Computed values

Si(100)-(2×1), with one H on each dimer atom, reaction Si-H* + GeBr4 → Si-GeBr3* + HBr (ligand exchange on a hydrogen-ended surface), 1.18 nm² cell
functional: rev-vdW-DF2//r2SCAN+rVV10
remark: not checked against measurements
intrinsic activation energy (adsorbed state to transition state): 1.37 eV
transition state energy ETS referenced to the non-interacting reactants: 0.95 eV
reverse activation barrier Ea,r with respect to the adsorbed products: 1.43 eV
largest energy rise from any state to any later state along the reaction coordinate, including product desorption: 1.37 eV

uncovered Ge(100)-p(2×2) with buckled surface dimers, reaction BCl3 → BCl2* + Cl* (dissociative adsorption), 1.28 nm² supercell
functional: rev-vdW-DF2//r2SCAN+rVV10
remark: r2SCAN+rVV10 missed its lab check on barriers; a barrierless path may exist
ΔE‡ (from the adsorbed state): 0.00 eV
relative energy of the transition state (zero = separated reactants): -0.80 eV
barrier for the reverse reaction: 0.22 eV

α-cristobalite SiO2(101) surface with 4.9 single silanol groups/nm², reaction O-SiH(NMe2)2* + H2O → O-Si(NMe2)2(OH)* + H2 (co-reactant's ligand exchange; following O-H* + SiH(NMe2)3 → O-SiH(NMe2)2* + HNMe2; the grafted Si is bonded to one O of the surface), cell area 1.63 nm²
functional: HSE06-D3(BJ)//r2SCAN+rVV10 with a CCSD(T) cluster correction
remark: r2SCAN+rVV10 missed its lab check on barriers; a higher saddle may lie on the way
intrinsic activation energy (adsorbed state to transition state): 2.02 eV
transition state energy ETS referenced to the non-interacting reactants: 1.34 eV
reverse activation barrier Ea,r with respect to the adsorbed products: 1.98 eV

β-Si3N4(0001) terminated with 6.0 NH2 and 6.0 NH groups per nm², reaction N-SiHCl2* + N → N-SiCl2* + NH (hydrogen abstraction by a radical; following N-H* + SiHCl3 → N-SiHCl2* + HCl; the grafted Si is bonded to one NH of the surface), cell area 1.50 nm²
functional: r2SCAN+rVV10
remark: not checked against measurements
intrinsic activation energy (adsorbed state to transition state): 0.41 eV
transition state energy ETS referenced to the non-interacting reactants: 0.30 eV
reverse activation barrier Ea,r with respect to the adsorbed products: 0.21 eV
largest energy rise from any state to any later state along the reaction coordinate, including product desorption: 0.43 eV